Computed values

Formula  Space group  Theory  E_g^PBE0 [eV]
K5Br4Cl  R-3m  PBE0  6.45
Sr2Hf7O16  R-3  PBE0  6.90